| compound | space group | system | method | remark | surface energy [J/m2] |
|---|---|---|---|---|---|
| Ca15Mg6Sb4As2S12 | C2/m | (102) surface plane | r²SCAN+rVV10 | - | 0.67 |
| Ta5Zn | P4/mmm | (110) surface | r2SCAN | - | 2.58 |
| Ta3Re4Al | I4/mmm | (112) surface plane | r2SCAN | - | 3.38 |
| Li3Tl2Cd6InTe4Se8 | P2 | (10-1) surface plane | r²SCAN+rVV10 | - | 0.45 |
| Al3IrTe6 | P-31c | (10-10) surface plane | r²SCAN+rVV10 | may be polar | 0.35 |
| BeGeAs2 | P41212 | (101) surface plane | r2SCAN | may be polar | 0.78 |
| Gd3Ni2B2N3 | I4/mmm | (110) surface plane | r2SCAN | - | 1.44 |
| YPdCu4 | F-43m | (110) surface plane | r2SCAN | - | 1.63 |
| Ta6CN2 | P-31m | (2-1-11) surface plane | r2SCAN | - | 3.01 |
| L12 Ni3Ge | - | (211) surface plane | r2SCAN | - | 2.12 |
| BeZnAl2As2Te2 | P-421m | (100) surface plane | r2SCAN | - | 0.71 |
| La3SnSb4S12 | P1 | (20-1) surface | r²SCAN+rVV10 | may be polar | 0.53 |
| TaW30N48 | P-31m | (10-11) surface plane | r2SCAN | - | 2.08 |
| Tl2ThTe3 | Pnma | (201) surface plane | r²SCAN+rVV10 | - | 0.30 |
| Pt2In3 | P-3m1 | (0001) surface plane | r2SCAN | - | 0.92 |
| CoAl2 | Fm-3m | (111) surface plane, non-spin-polarized | r2SCAN | - | 1.57 |